Simulation summary

[harmonic transition-state theory on RPBE//rev-vdW-DF2] AlHF* → AlF* + H* on Ir(111) (remark: a bond is so stretched that an adsorbate may be little more than its pieces; no saddle was found on the path): log10 of the forward rate constant in s⁻¹ at 200 °C = 11.7, log10 of the forward rate constant in s⁻¹ at 300 °C = 12.1, log10 of the forward rate constant in s⁻¹ at 400 °C = 12.4
[PBEsol + Boltzmann transport with a constant mean free path] NbRh (No. 10), r2SCAN structure, axes b < a < c (remark: not checked against measurements; the lattice has imaginary phonons at 295 K in one or more functionals): three-axis average of the transverse orbital MR at a field-mean free path product of 100 T nm = 2.1 %, three-axis average of the transverse orbital MR at a field-mean free path product of 1000 T nm = 50 %, longitudinal orbital magnetoresistance Δρ/ρ at Bℓ = 100 T nm, averaged over three axes = 0.79 %, longitudinal orbital magnetoresistance Δρ/ρ at Bℓ = 1000 T nm, averaged over three axes = 17 %
[r2SCAN+rVV10] aluminum and gallium co-doped monoclinic ZrO₂ (P21/c) on 6.25% and 6.25% of cation sites respectively, with 3.12% of O sites vacant for charge compensation, stress-free, one quasi-random Zr28Al2Ga2O62 cell: O effective coordination number = 3.2, mean bond distance of O to its bonded neighbours = 2.101 Å
[PBEsol] zinc-blende ZnS(110) with 1 ML of H₂S (one per surface Zn), one-third dissociated into SH and H, band of the S-H stretch of SH bonded to Zn (the lower in wavenumber of 2 such; one mode per cell), 1.2 nm² cell: d_avg of the bonds involved in the stretching mode = 1.370 Å
[PBEsol] NiSi₂ (No. 225), nickel interstitial (Niᵢ) (remark: not checked against measurements; which defect holds an off-stoichiometry is unsure): effective formation energy at 300 °C and exact stoichiometry = 2.20 eV
[B2GP-PLYP-D3(BJ)//ωB97X-D3(BJ)] the gas-phase dissociative electron attachment e⁻ + MoOCl(NEt2) → MoCl(NEt2)⁻ + O (remark: not checked against measurements; a ground state's spin is unsure): thermochemical onset at 0 K = 5.75 eV
[HSE06 on r2SCAN geometries] amorphous In-Zn oxide (In:Zn = 1:3), Zn atom (bonded to 5 O; to 4 O without the defect; 2.91 Å from the defect) at an O vacancy (charge +2; the missing O was bonded to 1 In and 4 Zn; nearest metals Zn at 2.0 Å, Zn at 2.0 Å, In at 2.3 Å, Zn at 2.8 Å and Zn at 2.9 Å) (remark: such values missed their lab check; a learned potential made the glass; the sign means little, as η is near 1): ⁶⁷Zn quadrupolar coupling constant C_Q = -17.4 MHz
[transition-state theory on HSE06-D3(BJ)//r2SCAN+rVV10 with a CCSD(T) cluster correction] otherwise H-terminated Si(110), reaction CH3* + H* → CH4(g) (recombinative desorption) at two top atoms that surface each other across a trough (Ge-CH3 and Ge-H), 1.25 nm² cell (remark: r2SCAN+rVV10 missed its lab check on barriers; a state with two lone dangling bonds may have a lower, spin-polarized form): decadic logarithm of the kinetic constant in 1/s from the starting configuration of the reaction path at 400 °C = -7.4, decadic logarithm of the kinetic constant in 1/s from the starting configuration of the reaction path at 600 °C = -2.7, decadic logarithm of the kinetic constant in 1/s from the starting configuration of the reaction path at 800 °C = 0.3, decadic logarithm of the kinetic constant in 1/s from the starting configuration of the reaction path at 1000 °C = 2.3
[r2SCAN (VASP)] InAs (No. 216), S_As at the (111) intrinsic stacking fault, charge +1 (remark: not checked against measurements; uncertain by about 0.005 eV from the potential step across the fault): dopant segregation energy at the site closest to the fault plane, taken from the side of the polar fault with the lower dopant energy, negative values meaning segregation is favored = -0.002 eV, minimum segregation energy over sites near the planar fault, for the side of the polar fault on which the defect has the lower energy, negative if bound to the fault = -0.009 eV
[RPBE ΔSCF on r2SCAN+rVV10 geometries] bare TiN (100) substrate, Si atom (bonded to H and 3 N, and to N of the surface) of intact adsorbed SiH(NMe2)3, coverage 0.86 per nm² (remark: not checked against measurements; the hole is probably overscreened in this small cell): core-level Si 2p3/2 binding-energy shift (relative to Si bonded to H and 3 N in gaseous SiH(NMe2)3, after adding the adsorbate-free surface's work function) = -1.27 eV
[harmonic transition-state theory on r2SCAN+rVV10//rev-vdW-DF2] surface reaction Al(CH₃CH(CH₂)CH₃)3Cl(ads) + RuCl₃(ads) → Al(CH₃CH(CH₂)CH₃)2Cl(ads) + Ru(CH₃CH(CH₂)CH₃)Cl₃(ads) on RuAl(100) with Al termination (remark: the same calculation in rev-vdW-DF2 missed its lab check on barriers; a bond is so stretched that an adsorbate may be little more than its pieces; the barrier may be far too high, as the path may not begin at the reactant's lowest pose; only an estimate, as no saddle converged): log10 of the forward rate constant in s⁻¹ at 200 °C, per site at unit coverages = 3.1, log10 of the forward rate constant in s⁻¹ at 300 °C, per site at unit coverages = 4.6, log10 of the forward rate constant in s⁻¹ at 400 °C, per site at unit coverages = 5.6
[RPBE + a wind-force scattering model] Al6Re (Cmcm), jump of one host Al atom into a neighboring Al vacancy, 2.74 Å jump with fractional vector -0.36, 0, 0, from the 8g Al site to an equivalent one (remark: the same calculation in r2SCAN missed its lab check; its sign is often wrong in transition metals): wind effective charge–resistivity product K for current along the hop direction (negative if the atom is pushed with the electrons) = 104 μΩ cm